cubic PbSiO3 (lead metasilicate) (space group Pm-3m), (111) in-plane biaxial strain of +1.6%, no out-of-plane cell relaxation
functional: DFT-PBE
effective mass of electrons: 0.26 mₑ

Ge3Si (space group P3m1)
functional: PBE0
calculated band gap E_g: 1.5 eV

cubic HfZrMo4 (space group F-43m)
functional: DFT-PBEsol
density of states within about 0.2 eV of the Fermi energy: 0.541 states/eV per atom

monoclinic HfTiCr2N4 (space group P2/m)
functional: WC
net magnetic moment μ: 0.5 Bohr magnetons per atom

Hf2CoNi3Si4 (space group C222), -1.5% biaxial strain in the (100) plane
functional: DFT-PBE
density of states within about 0.2 eV of the Fermi energy: 0.532 states/eV per atom
spin polarisation near the Fermi level: -1.36 %
maximum local spin moment: 0.542 μB
energy relative to the unstrained structure: 6.573 meV/atom
average in-plane stress (tensile positive): -5.022 GPa

FeCoPt2B4 (space group Pm)
functional: DFT-PBE
density of states within about 0.2 eV of the Fermi energy: 0.231 states/eV per atom

AgAlSSe (space group R3m)
functional: PET-OMAD-S+D3(BJ) (machine-learned potential)
B_0: 65 GPa

tetragonal Cr4SeTe3 (space group P4mm)
functional: PBE+D3(BJ)
density ρ: 6.840 g/cm³
mean nearest-neighbor separation: 2.513 Å
a-axis lattice constant: 3.567 Å
c-axis lattice parameter: 12.78 Å
mean bond length between the Cr site and its 8 nearest neighbours: 2.537 Å

hexagonal VN (vanadium nitride) (space group P63/mmc), -2% isotropic strain within the (0001) plane
functional: DFT-r2SCAN
remark: without LO-TO splitting
highest-frequency Γ mode without LO–TO splitting: 618 cm^-1

Au2AgCu (space group Fm-3m)
functional: PET-OMat-S (machine-learned potential)
heat of formation: 0.0 eV per atom

HfSiN2 (space group P4/mmm)
functional: DFT-PBE
heat of formation: -0.6 eV per atom

rhombohedral Co3NiAl4 (space group R3), uniaxial strain ∥ [11-20]: -1.5%, transverse dimensions constant
functional: DFT (LDA)
calculated band gap E_g: 0.0 eV

tetragonal MgSnTe2 (space group P4/mmm)
functional: MACE-MPA-0 (machine-learned potential)
lowest zone-centre optic mode frequency (negative when imaginary): 39.73 cm^-1

NbVN2 (space group Pmm2)
functional: AM05
remark: doubtful: it includes the strain energy of another functional's geometry
heat of formation: -1.2 eV per atom

tetragonal Fe3Co2Ni (space group P4/mmm), (001) in-plane biaxial strain of +3%, no out-of-plane cell relaxation
functional: DFT-PBE
mean nearest-neighbor separation: 2.507 Å
smallest first-neighbour distance of cobalt: 2.500 Å
maximum first-shell bond length around cobalt: 2.952 Å

monoclinic PdCo2 (space group C2/m)
functional: DFT (LDA)
calculated band gap E_g: 0.0 eV

cubic Cu4OS (space group P-43m)
functional: revPBE
effective mass of electrons: 0.18 mₑ

tetragonal In2AgCuCl8 (space group P-4), in the Sc2AgCuCl8 lattice
functional: DFT-PBEsol
mean nearest-neighbor separation: 2.349 Å
mean bond length between the In site and its 4 nearest neighbours: 2.381 Å

rhombohedral HfSiC2 (space group R3m)
functional: revPBE
remark: doubtful
directional harmonic mean hole mass ⟨1/m_h*⟩⁻¹: 1.379 mₑ

SnZnTe2 (space group R-3m)
functional: MACE-MPA-0 (machine-learned potential)
atomic volume: 28 Å3/atom

SnGeHf2O6, sheet, biaxial strain ε_∥ = +1%
functional: DFT-PBEsol
remark: doubtful
E_vac − E_CBM: 2.8 eV

orthorhombic HfZr5N6 (space group Pmmm)
functional: DFT-PBEsol
maximum first-shell bond length around zirconium: 2.303 Å

orthorhombic SnGe3S2Se2 (space group Imm2), pressure: 0.5 GPa
functional: DFT-PBE
a-axis lattice constant: 5.663 Å
unit-cell parameter b: 5.707 Å
c-axis lattice parameter: 11.58 Å
density ρ: 4.956 g/cm³
mean nearest-neighbor separation: 2.582 Å
smallest first-neighbour distance of sulfur: 2.431 Å

TiNbN2 (space group P4/mmm), -1.6% biaxial strain in the (001) plane
functional: PET-OMAD-S (machine-learned potential)
energy relative to the unstrained structure: 10.55 meV/atom
average in-plane stress (tensile positive): -11.03 GPa